We ran DFT (r2SCAN) on Ca2HfSnO6 (space group C2/m) and found that its ⟨dNN⟩ (Ca site, 5-fold coordination) is 2.410 Å.